formula, case, method, remark, result
"dimerized Si(100) slab (2×1 reconstruction, one terminal H per dimer atom)", "band of the antisymmetric Mo-O stretch of O bonded to Mo (one mode per cell) at the reacting site after the step Si-H* + MoO2Cl2 → Si-MoO2Cl* + HCl, A_cell = 1.2 nm²", r2SCAN+rVV10, the product may have lower forms, mean bond length ⟨r⟩ of the stretching bonds 1.690 angstrom; longitudinal Cartesian force constant between the bonded atoms 48.0 eV/Å²
"AlN(10-10), with one NH2 on each top Al and one H on each top N", "band of the C-C stretch of CH3 bonded to C (mixed with the rock of CH3 bonded to C; one mode per cell) at the reacting site after the step N-H* + Hf(NEtMe)4 → N-Hf(NEtMe)3* + HNEtMe, 0.9 nm² cell", rev-vdW-DF2, the product may have lower forms, mean bond length ⟨r⟩ of the stretching bonds 1.534 angstrom
pristine Ru(0001) slab, "band of the symmetric Ru-N stretch of N bonded to two C and two Ru (mixed with the motion of the slab's own bonds; one mode per cell) at the reacting site before the step NMe2* + H* → HNMe2 (earlier: HNMe2 dissociates at a bond to H), A_cell = 1.0 nm²", r2SCAN+rVV10, -, mean bond length ⟨r⟩ of the stretching bonds 2.129 angstrom; longitudinal Cartesian force constant between the bonded atoms 5.6 eV/Å²; share of the assigned vibration in the band 45 %
"GaN(10-10), with one F on each top Ga and one H on each top N", "band of the N-H stretch of hydrogen-bonded NH bonded to three Ga (6 modes per cell), A_cell = 1.0 nm²", rev-vdW-DF2, -, mean bond length ⟨r⟩ of the stretching bonds 1.037 angstrom
α-cristobalite SiO2(101) with 4.9 single silanols per nm², "band of the antisymmetric Si-O stretch of O bonded to two Si (one mode per cell) at the reacting site after the step O-H* + Si(nPr)(OMe)3 → O-Si(nPr)(OMe)2* + MeOH, 1.6 nm² cell", r2SCAN+rVV10, the product may have lower forms, mean bond length ⟨r⟩ of the stretching bonds 1.615 angstrom; longitudinal Cartesian force constant between the bonded atoms 26.3 eV/Å²; share of the assigned vibration in the band 71 %
clean Si0.75Ge0.25(001)-2×1, "band of the antisymmetric Si-H stretch of SiH3 bonded to Si (one mode per cell) at the reacting site after the step SiH4(g) → SiH3* + H* (at the two atoms of one dimer (bare Si and bare Si)), 2.4 nm² cell", r2SCAN+rVV10, the product may have lower forms, mean bond length ⟨r⟩ of the stretching bonds 1.485 angstrom; longitudinal Cartesian force constant between the bonded atoms 16.7 eV/Å²
OH-terminated α-Al2O3(0001) with 15.3 bridging OH nm⁻², "band of the Mo-F stretch of F bonded to Mo (2 modes per cell) at the reacting site before the step O-MoF5* + H2O → O-MoF4(OH)* + HF (earlier: MoF6 binds at O-H and loses F as HF), A_cell = 1.4 nm²", PBEsol, -, mean bond length ⟨r⟩ of the stretching bonds 1.858 angstrom
(OH + H)/Ge(100)-(2×1) with one pair on every dimer and all pairs oriented alike along the row, "band of the Hf-Cl stretch of Cl bonded to Hf (the lower in wavenumber of 2 such; one mode per cell) at the reacting site after the step O-H* + HfCl4 → O-HfCl3* + HCl, A_cell = 1.3 nm²", rev-vdW-DF2, the product may have lower forms, mean bond length ⟨r⟩ of the stretching bonds 2.431 angstrom
"hydroxylated MgO(111), with 13.1 bridging OH per nm²", "band of the Mo-O stretch of O bonded to three Mg and Mo (mixed with the skeletal bend at Mg bonded to six O; one mode per cell) at the reacting site after the step O-H* + MoO2Cl2 → O-MoO2Cl* + HCl, A_cell = 0.9 nm²", r2SCAN+rVV10, the product may have lower forms, mean bond length ⟨r⟩ of the stretching bonds 1.851 angstrom; longitudinal Cartesian force constant between the bonded atoms 22.1 eV/Å²; share of the assigned vibration in the band 58 %
β-Si3N4(0001) with 6.0 NH2/nm² and 6.0 NH/nm², "band of the symmetric N-C stretch of CH3 bonded to N (mixed with the rock of CH3 bonded to N; 2 modes per cell) at the reacting site after the step N-H* + SiMe2(NMe2)2 → N-SiMe(NMe2)2* + CH4, A_cell = 1.5 nm²", PBEsol, the product may have lower forms, mean bond length ⟨r⟩ of the stretching bonds 1.444 angstrom
hydroxylated monoclinic HfO2(-111) slab carrying 2.3 bridging and 2.3 terminal OH groups per square nanometer, "band of the antisymmetric Hf-O stretch of O bonded to three Hf (mixed with the skeletal bend at Hf bonded to Cl and six O; one mode per cell) at the reacting site before the step O-H* + O-HfCl3* → (O)2HfCl2* + HCl (earlier: HfCl4 binds at O-H and loses Cl as HCl), A_cell = 1.3 nm²", r2SCAN+rVV10, -, mean bond length ⟨r⟩ of the stretching bonds 2.020 angstrom; longitudinal Cartesian force constant between the bonded atoms 9.9 eV/Å²; share of the assigned vibration in the band 40 %